Relaxed structures from a DFT study of these cases:
- bis(ethylcyclopentadienyl)ruthenium adsorbed on a full inhibitor layer of CF3C2H4SH (bound by CF3C2H4SH → C3H4SF3* + ½ H2; 5.7 per nm²) on bare Ru(0001)
- the reaction Ru(EtCp)2 → C14H17Ru* + H* (by C-H scission; Ru(EtCp)2 = bis(ethylcyclopentadienyl)ruthenium) at a full inhibitor layer of CF3C2H4SH (bound by CF3C2H4SH → C3H4SF3* + ½ H2; 5.7 per nm²) on bare Ru(0001)
- the reaction [C3H4F3S]* + Ru(EtCp)2 → EtCp* + [C3H4F3S]Ru(EtCp) (Ru(EtCp)2 = bis(ethylcyclopentadienyl)ruthenium) at a full inhibitor layer of CF3C2H4SH (bound by CF3C2H4SH → C3H4SF3* + ½ H2; 5.7 per nm²) on bare Ru(0001)
- bis(ethylcyclopentadienyl)ruthenium adsorbed on a full inhibitor layer of CF3C2H4SH (bound by CF3C2H4SH → C3H4SF3* + ½ H2; 5.7 per nm²), less one molecule per cell, on bare Ru(0001)
- the reaction Ru(EtCp)2 → C14H17Ru* + H* (by C-H scission; Ru(EtCp)2 = bis(ethylcyclopentadienyl)ruthenium) at a full inhibitor layer of CF3C2H4SH (bound by CF3C2H4SH → C3H4SF3* + ½ H2; 5.7 per nm²), less one molecule per cell, on bare Ru(0001)
- the reaction [C3H4F3S]* + Ru(EtCp)2 → EtCp* + [C3H4F3S]Ru(EtCp) (Ru(EtCp)2 = bis(ethylcyclopentadienyl)ruthenium) at a full inhibitor layer of CF3C2H4SH (bound by CF3C2H4SH → C3H4SF3* + ½ H2; 5.7 per nm²), less one molecule per cell, on bare Ru(0001)

They can include metastable forms and reference structures, such as a clean host or a free molecule. Learned potentials proposed many of the starting structures, and made any amorphous part.

A slab (C24F24H32Ru100S8), relaxed in r2SCAN+rVV10 with the first 50 atoms held:
188
Lattice="13.485 0 0 -6.7425 11.6784 0 0 0 27.5" pbc="T T F"
Ru 0 1.557 6
Ru 2.697 1.557 6
Ru 5.394 1.557 6
Ru 8.091 1.557 6
Ru 10.788 1.557 6
Ru -1.349 3.893 6
Ru 1.348 3.893 6
Ru 4.045 3.893 6
Ru 6.742 3.893 6
Ru 9.439 3.893 6
Ru -2.697 6.229 6
Ru 0 6.229 6
Ru 2.697 6.229 6
Ru 5.394 6.229 6
Ru 8.091 6.229 6
Ru -4.046 8.564 6
Ru -1.349 8.564 6
Ru 1.348 8.564 6
Ru 4.045 8.564 6
Ru 6.742 8.564 6
Ru -5.394 10.9 6
Ru -2.697 10.9 6
Ru 0 10.9 6
Ru 2.697 10.9 6
Ru 5.394 10.9 6
Ru 1.348 0.779 8.126
Ru 4.045 0.779 8.126
Ru 6.742 0.779 8.126
Ru 9.439 0.779 8.126
Ru 12.136 0.779 8.126
Ru 0 3.114 8.126
Ru 2.697 3.114 8.126
Ru 5.394 3.114 8.126
Ru 8.091 3.114 8.126
Ru 10.788 3.114 8.126
Ru -1.349 5.45 8.126
Ru 1.348 5.45 8.126
Ru 4.045 5.45 8.126
Ru 6.742 5.45 8.126
Ru 9.439 5.45 8.126
Ru -2.697 7.786 8.126
Ru 0 7.786 8.126
Ru 2.697 7.786 8.126
Ru 5.394 7.786 8.126
Ru 8.091 7.786 8.126
Ru -4.046 10.121 8.126
Ru -1.349 10.121 8.126
Ru 1.348 10.121 8.126
Ru 4.045 10.121 8.126
Ru 6.742 10.121 8.126
Ru 8.091 1.549 10.249
Ru 0.002 1.557 10.234
Ru -1.353 3.888 10.246
Ru 4.048 3.893 10.241
Ru 6.74 3.891 10.248
Ru 9.44 3.897 10.233
Ru -2.703 6.235 10.247
Ru 0.003 6.23 10.249
Ru 2.708 6.224 10.222
Ru 5.402 6.234 10.247
Ru 6.75 8.562 10.233
Ru -5.399 10.902 10.247
Ru -2.691 10.898 10.244
Ru 0.013 10.903 10.225
Ru 5.397 10.907 10.246
Ru 2.692 1.559 10.255
Ru 5.399 1.557 10.258
Ru 10.794 1.561 10.256
Ru 1.351 3.881 10.252
Ru 8.099 6.224 10.263
Ru -4.036 8.557 10.259
Ru -1.342 8.556 10.26
Ru 1.358 8.58 10.255
Ru 4.055 8.563 10.254
Ru 2.665 10.876 10.286
Ru 1.353 0.778 12.327
Ru 3.997 0.764 12.309
Ru 6.738 0.824 12.32
Ru 9.474 0.788 12.323
Ru 12.124 0.762 12.298
Ru -0.005 3.094 12.325
Ru 2.716 3.126 12.334
Ru 5.427 3.112 12.331
Ru 8.084 3.113 12.304
Ru 10.78 3.117 12.321
Ru 1.336 5.435 12.292
Ru 6.742 5.448 12.275
Ru -1.322 5.477 12.325
Ru 4.052 5.455 12.294
Ru 9.451 5.49 12.341
Ru 2.731 7.744 12.293
Ru -2.695 7.776 12.297
Ru -0.042 7.772 12.315
Ru 5.388 7.765 12.327
Ru 8.122 7.773 12.336
Ru -4.001 10.099 12.313
Ru -1.373 10.093 12.308
Ru 4.079 10.13 12.316
Ru 6.75 10.106 12.304
Ru 1.367 10.063 12.578
S 9.393 3.853 14.036
S 0.013 4.692 14.044
S 6.813 8.606 14.047
S -0.185 11.012 14.01
S 10.814 0.037 14.118
S 2.654 0.135 14.141
S 4.057 3.993 14.088
S 1.686 8.384 14.194
H 7.55 1.909 15.212
H 4.379 5.955 15.442
H 12.763 0.45 15.46
H 11.648 1.814 15.488
H 2.499 2.097 15.474
H 3.694 8.745 15.472
H -2.318 9.702 15.478
C 11.718 0.729 15.592
H 6.892 3.479 15.631
C 3.835 5.029 15.628
H 2.765 5.241 15.642
C 2.865 1.096 15.71
F 7.029 5.942 15.658
H -0.956 8.613 15.694
C 2.642 8.937 15.691
H -5.092 9.211 15.708
C 9.039 3.358 15.787
C 0.076 5.032 15.847
C 7.318 9.032 15.779
H 2.494 10.015 15.757
C -0.448 10.721 15.818
H 3.938 1.146 15.902
C 7.658 2.752 15.903
H 0.533 6.019 15.944
H 9.808 2.633 16.044
H -1.954 5.76 16.005
C -1.391 9.554 16.041
H 6.817 9.974 16.003
H -0.877 11.649 16.192
H -1.779 4.024 16.295
H 0.73 4.28 16.293
F 8.931 6.764 16.302
H 0.524 10.583 16.292
H 9.163 4.243 16.411
C -1.311 4.997 16.452
C 7.631 6.664 16.639
H 1.04 0.45 16.669
H 10.012 0.204 16.809
C 6.978 8.005 16.84
C 11.1 0.194 16.87
C 2.113 0.464 16.862
H 3.908 3.301 16.935
H 5.395 4.243 16.895
C 4.309 4.311 16.874
H 2.486 7.174 16.94
H 5.903 7.838 16.917
C 2.15 8.209 16.927
H 1.06 8.202 16.983
H -4.298 11.121 17.041
H 4.665 10.843 17.054
C 7.377 2.254 17.296
F 6.093 1.84 17.415
C -1.746 9.407 17.499
F 8.149 1.189 17.617
F -2.652 8.428 17.68
F 7.562 5.916 17.753
H 7.319 8.377 17.811
C -1.254 5.233 17.941
F 10.968 2.255 18.028
F -2.286 10.54 17.999
C 11.459 0.996 18.093
C 2.314 1.232 18.147
F 1.756 2.464 18.072
C 3.906 5.018 18.14
F 12.795 1.114 18.239
F 7.576 3.183 18.239
F 2.568 5.193 18.223
F 4.458 6.258 18.204
F -0.656 6.411 18.228
C 2.627 8.857 18.2
F 3.981 8.96 18.24
F -0.678 9.127 18.265
F 2.148 10.116 18.32
F 3.618 1.423 18.427
F -2.487 5.266 18.475
F -0.556 4.278 18.575
F 10.979 0.439 19.208
F 1.772 0.602 19.194
F 4.295 4.353 19.228
F 2.247 8.177 19.281

A slab (C38F24H50Ru101S8), relaxed in r2SCAN+rVV10 with the first 50 atoms held:
221
Lattice="13.485 0 0 -6.7425 11.6784 0 0 0 32.5" pbc="T T F"
Ru 0 1.557 6
Ru 2.697 1.557 6
Ru 5.394 1.557 6
Ru 8.091 1.557 6
Ru 10.788 1.557 6
Ru -1.349 3.893 6
Ru 1.348 3.893 6
Ru 4.045 3.893 6
Ru 6.742 3.893 6
Ru 9.439 3.893 6
Ru -2.697 6.229 6
Ru 0 6.229 6
Ru 2.697 6.229 6
Ru 5.394 6.229 6
Ru 8.091 6.229 6
Ru -4.046 8.564 6
Ru -1.349 8.564 6
Ru 1.348 8.564 6
Ru 4.045 8.564 6
Ru 6.742 8.564 6
Ru -5.394 10.9 6
Ru -2.697 10.9 6
Ru 0 10.9 6
Ru 2.697 10.9 6
Ru 5.394 10.9 6
Ru 1.348 0.779 8.126
Ru 4.045 0.779 8.126
Ru 6.742 0.779 8.126
Ru 9.439 0.779 8.126
Ru 12.136 0.779 8.126
Ru 0 3.114 8.126
Ru 2.697 3.114 8.126
Ru 5.394 3.114 8.126
Ru 8.091 3.114 8.126
Ru 10.788 3.114 8.126
Ru -1.349 5.45 8.126
Ru 1.348 5.45 8.126
Ru 4.045 5.45 8.126
Ru 6.742 5.45 8.126
Ru 9.439 5.45 8.126
Ru -2.697 7.786 8.126
Ru 0 7.786 8.126
Ru 2.697 7.786 8.126
Ru 5.394 7.786 8.126
Ru 8.091 7.786 8.126
Ru -4.046 10.121 8.126
Ru -1.349 10.121 8.126
Ru 1.348 10.121 8.126
Ru 4.045 10.121 8.126
Ru 6.742 10.121 8.126
Ru 0.007 1.558 10.238
Ru 5.396 1.563 10.227
Ru 8.092 1.559 10.25
Ru 10.798 1.552 10.239
Ru 4.051 3.895 10.242
Ru 9.442 3.898 10.227
Ru 0.002 6.237 10.247
Ru 2.705 6.227 10.218
Ru 5.395 6.223 10.241
Ru 6.748 8.56 10.223
Ru -5.394 10.905 10.244
Ru -2.688 10.895 10.245
Ru 5.398 10.91 10.236
Ru 2.696 1.561 10.26
Ru -1.346 3.885 10.252
Ru 1.353 3.887 10.253
Ru 6.745 3.889 10.253
Ru -2.702 6.24 10.264
Ru 8.099 6.232 10.257
Ru -4.04 8.549 10.269
Ru -1.352 8.562 10.283
Ru 1.36 8.578 10.25
Ru 4.045 8.562 10.253
Ru 0.017 10.905 10.252
Ru 2.663 10.881 10.277
Ru 1.347 0.79 12.33
Ru 4.013 0.761 12.29
Ru 6.734 0.798 12.286
Ru 9.475 0.784 12.308
Ru 12.125 0.767 12.291
Ru 0.016 3.104 12.33
Ru 2.699 3.116 12.32
Ru 5.414 3.109 12.325
Ru 8.072 3.117 12.322
Ru 10.793 3.108 12.296
Ru 1.325 5.43 12.29
Ru 6.729 5.437 12.27
Ru 9.439 5.428 12.347
Ru -1.312 5.465 12.308
Ru 4.05 5.456 12.303
Ru -0.012 7.785 12.305
Ru 2.724 7.752 12.296
Ru 5.375 7.76 12.315
Ru -4 10.134 12.313
Ru -1.355 10.104 12.305
Ru 4.08 10.135 12.306
Ru 6.74 10.112 12.279
Ru -2.654 7.812 12.447
Ru 8.094 7.774 12.355
Ru 1.345 10.138 12.586
H 9.437 6.979 13.351
S 9.523 3.872 14.047
S 6.708 8.621 13.986
S 2.688 0.023 14.102
S 10.825 0.049 14.108
S 4.191 3.988 14.088
S 0.059 4.64 14.103
S 1.66 8.43 14.168
S 0.079 11.33 14.236
C -2.087 8.051 14.566
H -1.476 7.158 14.742
H -1.402 8.901 14.671
H 7.061 1.71 15.442
H 5.889 5.064 15.395
H 3.694 8.866 15.374
H 12.722 0.651 15.466
H 8.577 0.792 15.468
H 11.417 1.848 15.547
C 7.498 0.726 15.617
C 11.647 0.782 15.603
C 4.824 4.905 15.577
H 4.318 5.872 15.57
H -3.646 9.109 15.642
H 4.393 0.129 15.745
C 3.39 0.558 15.727
H 3.469 1.645 15.655
H 1.8 5.045 15.697
H 9.896 5.513 15.729
H -3.843 7.369 15.708
C -3.097 8.167 15.734
C 2.645 8.954 15.659
C 6.82 9.167 15.713
C 9.949 4.426 15.756
C 0.732 4.864 15.821
H 7.806 9.626 15.795
H 6.064 9.944 15.818
H 2.406 10.006 15.811
H 10.988 4.131 15.912
H 0.255 5.772 16.197
H 1.133 2.835 16.45
H 7.973 3.953 16.498
H 7.278 7.2 16.489
H -0.561 3.293 16.586
C 0.461 3.656 16.708
H 5.596 7.695 16.725
C 6.625 8.046 16.709
H 1.492 0.405 16.757
H 5.057 3.143 16.803
C 9.018 3.835 16.793
C 4.539 4.102 16.824
H 2.63 7.081 16.757
C 2.534 0.114 16.901
C 7.073 0.117 16.936
C 11.129 0.136 16.872
H 9.216 2.776 16.943
H 3.473 3.908 16.916
H 1.173 8.055 16.944
C 2.258 8.103 16.85
H 4.622 10.752 16.911
H -0.744 11.637 16.928
H 10.05 0.236 16.96
C -2.269 8.157 16.992
H -4.182 10.711 17.043
H 0.784 10.819 17.091
H -1.746 6.013 17.288
H -2.048 10.318 17.403
C -1.551 7.045 17.524
C -1.709 9.319 17.593
F 6.272 5.152 18.019
F 8.853 5.849 17.982
F 13.082 0.692 18.063
C 11.734 0.759 18.099
F 2.94 2.084 18.14
F 6.724 2.146 18.089
C 9.191 4.544 18.114
C 4.965 4.822 18.073
C 7.008 8.552 18.074
F 8.34 8.748 18.122
C 2.976 0.737 18.203
C 7.328 0.94 18.169
F 11.417 2.073 18.193
C 0.626 3.977 18.183
F 4.286 5.982 18.231
C 2.784 8.644 18.155
F 4.13 8.718 18.167
F 8.641 1.176 18.394
F 1.757 4.694 18.408
C -0.504 7.522 18.377
C -0.604 8.951 18.419
F 6.452 9.749 18.363
F 2.352 9.906 18.401
F 4.252 0.432 18.527
F 10.467 4.506 18.534
F -0.396 4.715 18.642
H 0.22 6.925 18.904
F 0.677 2.892 18.955
H 0.025 9.617 18.984
F 8.445 4.03 19.096
F 6.67 7.714 19.058
F 11.328 0.169 19.223
F 2.205 0.353 19.224
F 4.775 4.096 19.175
F 2.42 7.895 19.2
F 6.861 0.334 19.268
Ru -2.321 8.078 19.323
H 8.536 6.995 20.147
C -4.057 7.452 20.538
H -4.532 9.643 20.502
C -3.836 8.848 20.726
H -2.734 5.691 20.932
H -2.146 11.094 20.938
C -2.886 6.759 20.954
H 0.119 9.922 21.151
C -2.532 9.035 21.281
C -1.946 7.734 21.414
C -1.939 10.343 21.706
H -0.954 7.525 21.786
C -0.447 10.293 22.007
H -0.07 11.286 22.252
H -2.473 10.677 22.604
H -0.236 9.638 22.854

A slab (C38F24H50Ru101S8), relaxed in r2SCAN+rVV10 with the first 50 atoms held:
221
Lattice="13.485 0 0 -6.7425 11.6784 0 0 0 32.5" pbc="T T F"
Ru 0 1.557 6
Ru 2.697 1.557 6
Ru 5.394 1.557 6
Ru 8.091 1.557 6
Ru 10.788 1.557 6
Ru -1.349 3.893 6
Ru 1.348 3.893 6
Ru 4.045 3.893 6
Ru 6.742 3.893 6
Ru 9.439 3.893 6
Ru -2.697 6.229 6
Ru 0 6.229 6
Ru 2.697 6.229 6
Ru 5.394 6.229 6
Ru 8.091 6.229 6
Ru -4.046 8.564 6
Ru -1.349 8.564 6
Ru 1.348 8.564 6
Ru 4.045 8.564 6
Ru 6.742 8.564 6
Ru -5.394 10.9 6
Ru -2.697 10.9 6
Ru 0 10.9 6
Ru 2.697 10.9 6
Ru 5.394 10.9 6
Ru 1.348 0.779 8.126
Ru 4.045 0.779 8.126
Ru 6.742 0.779 8.126
Ru 9.439 0.779 8.126
Ru 12.136 0.779 8.126
Ru 0 3.114 8.126
Ru 2.697 3.114 8.126
Ru 5.394 3.114 8.126
Ru 8.091 3.114 8.126
Ru 10.788 3.114 8.126
Ru -1.349 5.45 8.126
Ru 1.348 5.45 8.126
Ru 4.045 5.45 8.126
Ru 6.742 5.45 8.126
Ru 9.439 5.45 8.126
Ru -2.697 7.786 8.126
Ru 0 7.786 8.126
Ru 2.697 7.786 8.126
Ru 5.394 7.786 8.126
Ru 8.091 7.786 8.126
Ru -4.046 10.121 8.126
Ru -1.349 10.121 8.126
Ru 1.348 10.121 8.126
Ru 4.045 10.121 8.126
Ru 6.742 10.121 8.126
Ru 0.005 1.557 10.238
Ru 5.395 1.563 10.227
Ru 10.796 1.553 10.243
Ru 4.051 3.896 10.242
Ru 9.443 3.898 10.228
Ru -0.004 6.23 10.235
Ru 2.704 6.235 10.225
Ru 5.395 6.224 10.242
Ru 1.359 8.578 10.238
Ru 6.748 8.559 10.224
Ru -5.395 10.905 10.244
Ru -2.691 10.9 10.244
Ru 5.398 10.911 10.237
Ru 2.697 1.562 10.26
Ru 8.091 1.561 10.251
Ru -1.347 3.884 10.25
Ru 1.355 3.886 10.252
Ru 6.746 3.889 10.253
Ru -2.7 6.238 10.259
Ru 8.098 6.232 10.257
Ru -4.041 8.548 10.273
Ru -1.361 8.561 10.268
Ru 4.045 8.565 10.256
Ru 0.02 10.903 10.272
Ru 2.664 10.883 10.279
Ru 1.348 0.794 12.328
Ru 4.012 0.76 12.291
Ru 6.726 0.809 12.294
Ru 9.479 0.788 12.31
Ru 12.123 0.764 12.294
Ru 0.016 3.104 12.325
Ru 2.701 3.114 12.318
Ru 5.411 3.114 12.322
Ru 8.074 3.123 12.324
Ru 10.795 3.113 12.298
Ru 1.323 5.423 12.287
Ru 6.731 5.438 12.269
Ru 9.442 5.431 12.346
Ru -1.311 5.469 12.312
Ru 4.053 5.454 12.305
Ru 2.749 7.744 12.31
Ru -0.003 7.777 12.29
Ru 5.379 7.762 12.316
Ru -4.008 10.137 12.309
Ru -1.369 10.101 12.301
Ru 4.084 10.137 12.31
Ru 6.738 10.111 12.277
Ru -2.663 7.823 12.443
Ru 8.097 7.773 12.359
Ru 1.329 10.19 12.591
H 9.445 6.976 13.358
S 1.416 8.364 13.998
S 6.71 8.625 13.991
S 2.681 0.031 14.108
S 10.81 0.048 14.131
S 9.534 3.884 14.056
S 4.226 4.001 14.104
S 0.054 4.631 14.101
S 0.144 11.431 14.294
C -2.121 8.233 14.536
H -1.515 9.152 14.601
H -1.413 7.415 14.712
H 12.749 0.727 15.415
H 7.231 1.864 15.396
H 6.042 4.943 15.366
H 8.676 0.844 15.539
H 11.433 1.914 15.481
H 4.563 5.912 15.511
C 7.59 0.861 15.634
C 11.676 0.853 15.572
H 3.49 1.681 15.623
C 4.967 4.9 15.553
H 4.407 0.161 15.726
C 3.406 0.596 15.716
C 9.979 4.502 15.743
H 1.763 5.182 15.703
H 9.919 5.585 15.676
H -3.801 7.451 15.724
C -3.094 8.284 15.737
H -3.689 9.198 15.681
C 6.796 9.229 15.701
C 0.716 4.894 15.818
C 1.449 8.494 15.827
H 3.387 9.437 15.822
H 7.75 9.756 15.763
H 5.991 9.958 15.778
H 11.022 4.218 15.899
H 3.426 7.697 16.113
H 0.828 9.356 16.065
H 0.145 5.739 16.205
H 0.948 7.61 16.214
C 2.872 8.614 16.328
H 1.292 2.909 16.463
H 8.014 4.052 16.524
H 7.341 7.294 16.503
H -0.437 3.227 16.588
C 0.552 3.671 16.708
C 6.674 8.128 16.729
H 1.517 0.462 16.763
C 9.062 3.94 16.808
C 4.603 4.178 16.828
H 5.659 7.747 16.794
C 2.561 0.174 16.906
C 11.189 0.241 16.869
H 5.977 0.295 16.918
H 5.077 3.198 16.879
H 3.526 4.034 16.888
H 4.721 10.868 16.938
C 7.063 0.335 16.953
H 10.108 0.307 16.962
H 9.262 2.886 16.981
C -2.226 8.274 16.968
H -4.153 10.774 17.067
H 0.665 10.999 17.135
H -1.753 6.119 17.264
H -1.939 10.433 17.371
C -1.524 7.146 17.489
C -1.627 9.425 17.557
C 2.951 8.852 17.817
F -0.351 0.84 18.046
F 6.317 5.266 18.027
F 8.919 5.982 17.951
C 11.785 0.898 18.08
F 2.989 2.164 18.111
F 11.458 2.21 18.149
C 9.249 4.679 18.111
C 5.004 4.952 18.052
F 4.334 6.126 18.126
C 7.093 8.668 18.07
F -5.056 8.833 18.09
C 3.008 0.817 18.197
C 7.369 1.119 18.197
F 6.814 2.349 18.159
C 0.684 4.042 18.174
F 4.227 8.933 18.232
F 2.374 10.027 18.171
C -0.451 7.599 18.321
F 6.574 9.889 18.333
F 8.694 1.291 18.412
F 1.792 4.796 18.392
C -0.516 9.028 18.364
F 4.279 0.503 18.53
F 10.526 4.639 18.525
F 2.367 7.89 18.535
F -0.367 4.77 18.584
H 0.261 6.982 18.839
H 0.135 9.678 18.923
F 0.75 2.99 18.99
F 8.508 4.195 19.112
F 6.752 7.868 19.085
F 11.384 0.324 19.215
F 2.231 0.459 19.222
F 4.767 4.285 19.182
F 6.888 0.5 19.286
Ru -2.244 8.198 19.295
H 8.633 7.094 20.141
C -3.966 7.565 20.526
H -4.468 9.749 20.468
C -3.76 8.966 20.698
H -2.619 5.825 20.928
C -2.785 6.891 20.944
H -2.079 11.232 20.879
H 0.189 10.082 21.14
C -2.456 9.175 21.244
C -1.853 7.882 21.387
C -1.88 10.494 21.66
H -0.856 7.689 21.755
C -0.393 10.456 21.984
H -0.026 11.454 22.226
H -2.429 10.838 22.545
H -0.191 9.81 22.84
